rev-vdW-DF2 run on monoclinic SiNBr (P21/c, #14) finished: volume = 20 Å³/atom